{"formula": "La2Mn3Sb3O14", "sg": "C2/m", "xc": "r2SCAN+U", "formation energy [eV/atom]": -2.3}